Calculated properties

When gaseous Pt(CH3N(CH3)NH)(CH3)(cod) (cod: 1,5-cyclooctadiene) is calculated with ωB97X-D3(BJ), the electric dipole moment is 2.69 D.

When an O atom (neighbours Ga at 1.89 Å (which has 5 O), In at 2.18 Å (6 O), In at 2.24 Å (5 O), In at 2.26 Å (6 O); 3.58 Å from the defect) at an O vacancy holding one H (charge 0; as H on metal; the missing O was bonded to 2 In and 2 Ga; nearest metals In at 1.8 Å, Ga at 2.1 Å, In at 2.5 Å, Ga at 2.9 Å and In at 3.0 Å) in a-In-Ga-O (cation ratio In:Ga = 2:1) is calculated with HSE06 on r²SCAN geometries (remark: not checked against measurements; a learned potential made the glass; it may ionize in a larger cell; this form is never the stable one in HSE06), the A_iso(¹⁷O) is -47.5 MHz, the smallest-magnitude principal component of the oxygen-17 hyperfine interaction is -38.0 MHz, the intermediate-magnitude ¹⁷O A-tensor principal component is -38.3 MHz and the oxygen-17 principal hyperfine parameter A of largest magnitude is -66.3 MHz.

We ran r2SCAN meta-GGA on an O atom (bonded to 4 Zn; 3.23 Å from the defect) at interstitial H (charge +1; as a hydroxyl; nearest metals Zn at 2.4 Å, Zn at 2.4 Å, Zn at 2.5 Å, Zn at 2.5 Å and In at 3.0 Å) in a-In-Zn-O (cation ratio In:Zn = 1:3) (remark: not checked against measurements; a learned potential made the glass; includes a lasting rearrangement of the glass; without the cell's charged background, about 0.2 eV higher per unit of positive charge; with the core hole its sign may differ) and found that its initial-state O 1s core-level shift (CLS) from the mean O binding energy in the defect-free film is -0.31 eV and its initial-state O 1s core-level shift (CLS) from the same atom's binding energy in the pristine structure is 0.07 eV.

When a defect pair of Ti on the Zr site and C on the O site in m-ZrO2 (charge -1, spin 1/2, on the O site with 4 Zr at a mean 2.21 Å, about C1 symmetry, nucleus: Zr with 6 O at 2.04 to 2.30 Å and 1 C at 2.35 Å, 2.35 Å from the atom with the most spin) is calculated with PBEsol on HSE06 geometries (remark: not checked against measurements; this charge is never the stable one), the ⁹¹Zr quadrupole coupling constant CQ is -22.1 MHz.

When the reaction Si-O + HCl → Si-Cl + H-O of one molecule with one Si-O bond in compacted SiO2 glass (one typical bond, r = 1.62 Å, θ(Si–O–Si) = 137°, nearest neighbors of attacked Si: 4 O, of leaving O: 2 Si) is calculated with rev-vdW-DF2 on r²SCAN+rVV10 geometries (remark: the same calculation in r2SCAN+rVV10 missed its lab check on reaction energies; the glass is a bond-switching model), the ΔrE relative to the infinitely separated molecule and glass, negative if exoergic is 1.95 eV.

We ran r²SCAN-D4//ωB97X-D3(BJ) on the entrance-channel complex of the gas-phase WO2Cl2 + PH3 → WO2(PH2)Cl + HCl protolysis (calculated as a singlet) (remark: not checked against measurements) and found that its relative enthalpy at 298 K (vs. separated reactants) is -29.5 kJ mol⁻¹.

We ran rev-vdW-DF2 on Hf in place of one Si atom 3.8 Å below the Co/Si-terminated CoSi2(110) surface and found that its Hf height above the topmost atoms of the clean surface is -3.67 angstrom, its off-site displacement of Hf is 0.13 angstrom, its distance between Hf and the closest Co atom is 2.42 angstrom, its distance between Hf and the closest Si atom is 2.74 angstrom, its q_Bader(Hf) is 1.38 e and its maximum host-atom displacement Δr_max is 0.24 angstrom.

When Ar hopping between interstitial positions in TiAl3 (I4/mmm, no. 139) (in its stable configuration Ar displaces Al and occupies its site, in the direction of fastest diffusion, which lies in the (001) plane) is calculated with r²SCAN+rVV10 + harmonic transition-state theory on rescaled r²SCAN geometries and vibrations (remark: not checked against measurements; the lowest interstitial has a host atom off its site, which may take a high barrier to reach; in the undisturbed crystal it would dissolve less, bind to vacancies much more strongly and perhaps move faster; one saddle of the network is mostly a move of host atoms, with an assumed prefactor; most of the impurity would be trapped at vacancies, so a measured diffusivity would be lower; reaching this path from the most stable site may cost more), the log₁₀[D(100 °C)/(m² s⁻¹)] is -25.6, the log₁₀[D(400 °C)/(m² s⁻¹)] is -17.2, the log₁₀[D(800 °C)/(m² s⁻¹)] is -13.3, the activation energy for diffusion from the Arrhenius slope at 400 °C is 1.39 eV and the log10 D0 (D0 in m²/s, T = 400 °C) is -6.8.

We ran LAK + Landauer transport on Ni solute at the hcp Ru (21-31) twin boundary (occupying Ru lattice sites, 1.07 solutes per nm²) (remark: the same calculation in r2SCAN missed its lab check on pure metals' clean boundaries; may not be converged) and found that its solute-induced increase in specific grain boundary resistance is 0.020 fΩ m², its area-specific resistance is 0.799 fΩ m², its mean electron reflectivity is 54.8 % and its Landauer conductance per unit area is 0.6867 ×10¹⁵ S/m².

When a defect pair of C on the N site and C on the N site in hexagonal BN (at the measured lattice, charge +1, spin 1/2, about C2v symmetry, nucleus: N with 3 B at 1.44 Å, 2.59 Å from the atom with the most spin) is calculated with DD-PBE0 on HSE06 geometries, the isotropic hyperfine parameter A_iso of ¹⁴N is 3.99 MHz, the ¹⁴N anisotropic hyperfine constant b (A∥ = a + 2b) is 5.32 MHz, the e²Qq/h (¹⁴N) is 0.89 MHz and the spin density integrated over the atom's Voronoi cell is 0.099 electrons.

When initially clean monoclinic WO3(001) with 5.5 O per nm² each replaced by 2 Br (1.08 nm² surface cell) is calculated with r²SCAN+rVV10 (remark: a rebuilt layer, which a real surface needn't reach; from a provisional projection), the ICOHP_avg,before of retained W–O back bonds for surface W that ends up bonded to 1 added Br is -6.66 eV and the back-bond strength as mean ICOHP after modification, intact W–O bonds of surface W bonded to 1 added Br is -7.17 eV.

When a near-interface V_Si at the polar faces of 4H-SiC under nitrided SiO2 (1.3 Å into the 4H-SiC from interface 2, the C face, (000-1), of 4H-SiC against nitrided SiO2, at a site bonded to 2 C + 2 N) is calculated with HSE06 hybrid DFT (remark: one site in one model; includes a wider rearrangement of the stack; this method missed its lab check), the (-1/-2) charge transition level above the a-SiO2 VBM is 5.29 eV and the separation between the amorphous SiO2 conduction-band edge and the -1/-2 trap level, EC − Et is 2.18 eV.